Simulation summary

crystal  case  functional  remark  ⁶⁹Ga Fermi-contact hyperfine constant [MHz]  gallium-69 principal hyperfine value of least magnitude [MHz]  ⁶⁹Ga hyperfine principal value (intermediate in magnitude) [MHz]  ⁶⁹Ga hyperfine principal value (largest in magnitude) [MHz]
Ga₂O₃ in the amorphous phase  Ga atom (neighbours O at 1.87, 1.87, 1.93, 1.96 and 2.09 Å; nearest metal Ga at 2.96 Å; 4.58 Å from the defect) at an O vacancy holding one H (charge 0; as H on metal; the missing O was bonded to 3 Ga; nearest metals Ga at 1.8 Å, Ga at 2.0 Å, Ga at 2.2 Å, Ga at 3.2 Å and Ga at 3.3 Å)  LAK on r2SCAN geometries  not checked against measurements; a learned potential made the glass; the isotropic part lacks core polarization; this form is never the stable one in HSE06  33.8  32.8  33.7  34.9
low-density a-InGaZnO₄ (ρ = 4.75 g/cm³)  Ga atom (neighbours O at 1.80, 1.83, 1.89 and 1.91 Å; nearest metal Zn at 3.04 Å; 2.96 Å from the defect) at interstitial H (charge 0; as H on metal; nearest metals In at 1.8 Å, Ga at 3.0 Å, Ga at 3.6 Å, Zn at 3.6 Å and Zn at 4.3 Å)  HSE06 on r2SCAN geometries  a learned potential made the glass; the structure isn't a minimum in HSE06; this method's Ga and In couplings were 30 to 70% too small in two measured radicals; the isotropic part lacks core polarization; this form is never the stable one in HSE06  -34.5  -32.8  -35.1  -35.7